DFT results

Within r2SCAN+rVV10, the reaction As-As + H2O → As-OH + H-As of one molecule with one As-As bond in vitreous As2Se3 (at one 2.57 Å bond picked as typical, with the attacked As bonded to 2 Se and 1 As, and the leaving As to 2 Se and 1 As at angles of 96° and 97° to the bond, in the product) (remark: a learned potential made the glass) is found to have an attacked-As Bader charge of 1.00 e, a q_Bader(leaving As) of 0.61 e, an AIM charge on the oxygen atom from the reactant molecule of -1.22 e and a partial charge (Bader) on the transferred H of -0.22 e.